{"compound": "orthorhombic Ti8InPbSn2", "space_group": "Imm2", "method": "PET-OMAD-S (machine-learned potential)", "volume [Å³ per atom]": 18.0}
{"compound": "InAl3As3Sb", "space_group": "Cm", "system": "(010) surface, 8.3 Å film", "method": "hybrid DFT (HSE06)", "calculated minimum direct band gap [eV]": 2.002}